- surface-bound CH3CN on silicon-terminated CoSi2(111): detailed balance with unit sticking on r²SCAN+rVV10//rev-vdW-DF2 (remark: the same calculation in rev-vdW-DF2 missed its lab check on binding energies) log10(k_des/s⁻¹) at 200 °C 1.8, log10(k_des/s⁻¹) at 300 °C 4.5, log10(k_des/s⁻¹) at 400 °C 6.4